triclinic Cu4MoW3O14 (No. 1) was studied in GGA-PBEsol (remark: doubtful), where its total (electronic + ionic) dielectric constant equals 17.7. cubic boron phosphide was studied in GGA-PBEsol (remark: doubtful), where its total (electronic + ionic) dielectric constant equals 9.5. In the lab, it shows a static permittivity of 11 (cubic, 298 K). Within GGA-PBEsol, MgIn2S2Te2 (C2) (remark: doubtful) is found to have a total (electronic + ionic) dielectric constant of 10.9. monoclinic Cs2Ga2P2O (No. 12) was studied in GGA-PBEsol (remark: doubtful), where its total (electronic + ionic) dielectric constant equals 11.9. Within GGA-PBEsol, Sc2Ga3AlN6 (Cmmm) (remark: doubtful) is found to have a total (electronic + ionic) dielectric constant of 81.2. Within GGA-PBEsol, trigonal RbAg3Se2 (No. 164) is found to have a total (electronic + ionic) dielectric constant of 8.1. Li2O (Fm-3m) was studied in GGA-PBEsol, where its total (electronic + ionic) dielectric constant equals 7.3. When it is measured, the static permittivity is 8.1 (single crystal, 298 K). triclinic Ca10N4SeS3 (No. 1) was studied in GGA-PBEsol, where its total (electronic + ionic) dielectric constant equals 16.7. orthorhombic Fr2Li2ZnHgSe4 (No. 21) was studied in GGA-PBEsol (remark: doubtful), where its total (electronic + ionic) dielectric constant equals 12.2. Within GGA-PBEsol, Ir4Bi3AsS4 (R3) (remark: doubtful) is found to have a total (electronic + ionic) dielectric constant of 28.2. cubic NaAg3ZrSe4 (No. 215) was studied in GAM, where its total (electronic + ionic) dielectric constant equals 7.7. monoclinic Cs2Ga2As2O (No. 12) was studied in GGA-PBEsol (remark: doubtful), where its total (electronic + ionic) dielectric constant equals 12.8.